PBEsol predicts that Re substituting for Y in 2H-YCuO2 in P6_3/mmc (1 of 8 replaced) has a ΔE_sub of 8.6 eV. MACE-MPA-0+D3(BJ) (machine-learned potential) gives Zr substituting for Ti in BeTi in Pm-3m (1 in 32) a ΔE_sub of 0.4 eV. N12 gives Br substituting for Se in MgCd5SeTe5 in Pm (1 of 4 replaced) (remark: doubtful: it includes the strain energy of another functional's geometry) a ΔE_sub of 0.6 eV. MACE-MPA-0 (machine-learned potential) predicts that Sc substituting for Hf in HfNiAuAl in P-3m1 (1 in 8) has a ΔE_sub of -0.3 eV. SOGGA gives I substituting for Te (site 3 of 3) in Cd4ZnSe2Te3 in C2 (1 of 9 replaced) (remark: doubtful: it includes the strain energy of another functional's geometry) a ΔE_sub of 0.7 eV. r²SCAN gives Te substituting for P (site 3 of 7) in Ga6Al2NP7 in R3m (1 of 21 replaced) a ΔE_sub of 1.3 eV. PBEsol gives Sn substituting for Nb in BiNbO4 in C2/c (1 of 4 replaced) a ΔE_sub of 5.5 eV. r2SCAN+SOC predicts that S substituting for Se in Hf4SnC2Se in P-6m2 (1 of 4 replaced) (remark: doubtful: it includes the strain energy of another functional's geometry) has a ΔE_sub of -0.7 eV.